Calculated properties

Calculations on a sheet of Nb2SnPtS8 with GGA-PBE (remark: doubtful: the cell and its end members may not have kept one structure) yield a ΔE_mix vs. isostructural 2D NbSnS4 and 2D NbPtS4 of 9.233 meV atom⁻¹.